Simulation summary

* a single Sb adatom at an A step (with a square microfacet) of Ru(0001): transition-state theory on RPBE with PBEsol's prefactor (remark: the same calculation in r2SCAN+rVV10 missed its lab check on barriers) per-path rate constant for adatom hopping on the terrace at 25 °C 1.4e+09 s⁻¹, per-path rate constant for adatom hopping on the terrace at 100 °C 5.9e+09 s⁻¹, per-path rate constant for adatom hopping on the terrace at 250 °C 3.1e+10 s⁻¹, per-path rate constant for adatom hopping on the terrace at 400 °C 7.7e+10 s⁻¹
* a single Sn adatom at a close-packed step of Ni(100): transition-state theory on r2SCAN+rVV10 with RPBE's prefactor (remark: this method missed its lab check on barriers) per-path rate constant for adatom hopping on the terrace at 25 °C 1800 s⁻¹, per-path rate constant for adatom hopping on the terrace at 100 °C 120000 s⁻¹, per-path rate constant for adatom hopping on the terrace at 250 °C 1.4e+07 s⁻¹, per-path rate constant for adatom hopping on the terrace at 400 °C 2e+08 s⁻¹
* a single Pt adatom at a B step (with a triangular microfacet) of Al(111): transition-state theory on PBEsol with r2SCAN+rVV10's prefactor (remark: the same calculation in r2SCAN+rVV10 missed its lab check on barriers; the adatom is metastable, as it's lower once it enters or rearranges the surface; the prefactor is assumed, and may be tenfold off; only a scale, as the barrier is under 3 kT) per-path rate constant for adatom hopping on the terrace at 400 °C 2e+11 s⁻¹
* single Zr adatom at a densely packed step edge of V(110): transition-state theory on r2SCAN+rVV10 with PBEsol's prefactor (remark: this method missed its lab check on barriers; the search for paths was incomplete; the program warned about an electronic state; only a scale, as the barrier is under 3 kT) per-path rate constant for adatom hopping on the terrace at 250 °C 1.3e+11 s⁻¹, per-path rate constant for adatom hopping on the terrace at 400 °C 2.4e+11 s⁻¹
* lone Pd adatom at a square-microfaceted A step on Pt(111): transition-state theory on PBEsol (remark: the same calculation in r2SCAN+rVV10 missed its lab check on barriers) per-path rate constant for adatom hopping on the terrace at 25 °C 3.8e+08 s⁻¹, per-path rate constant for adatom hopping on the terrace at 100 °C 2.1e+09 s⁻¹, per-path rate constant for adatom hopping on the terrace at 250 °C 1.5e+10 s⁻¹, per-path rate constant for adatom hopping on the terrace at 400 °C 4.6e+10 s⁻¹
* single Cu adatom at a densely packed step edge of Pd(100): transition-state theory on PBEsol (remark: the same calculation in r2SCAN+rVV10 missed its lab check on barriers) per-path rate constant for adatom hopping on the terrace at 25 °C 0.40 s⁻¹, per-path rate constant for adatom hopping on the terrace at 100 °C 160 s⁻¹, per-path rate constant for adatom hopping on the terrace at 250 °C 150000 s⁻¹, per-path rate constant for adatom hopping on the terrace at 400 °C 6.8e+06 s⁻¹
* lone Co adatom at a square-microfaceted A step on Au(111): transition-state theory on r2SCAN+rVV10 (remark: this method missed its lab check on barriers; only a scale, as the barrier is under 3 kT) per-path rate constant for adatom hopping on the terrace at 250 °C 1.9e+11 s⁻¹, per-path rate constant for adatom hopping on the terrace at 400 °C 3.1e+11 s⁻¹
* single Au adatom at a densely packed step edge of Rh(100): transition-state theory on RPBE with PBEsol's prefactor (remark: the same calculation in r2SCAN+rVV10 missed its lab check on barriers) per-path rate constant for adatom hopping on the terrace at 25 °C 20000 s⁻¹, per-path rate constant for adatom hopping on the terrace at 100 °C 800000 s⁻¹, per-path rate constant for adatom hopping on the terrace at 250 °C 5.5e+07 s⁻¹, per-path rate constant for adatom hopping on the terrace at 400 °C 5.7e+08 s⁻¹